- w-AlN, sulfur atom occupying a nitrogen lattice site neighboring a gallium atom occupying an aluminum lattice site, charge 0, spin 1/2, about Cs symmetry, nucleus: Al with 4 N at 1.87 to 1.90 Å, 4.93 Å from the atom with the most spin, mean of 2 alike: DD-PBE0 on HSE06 geometries (remark: the isotropic part lacks core polarization) isotropic ²⁷Al hyperfine coupling a 32.0 MHz, axial ²⁷Al hyperfine coupling b (A∥ = a + 2b) 1.28 MHz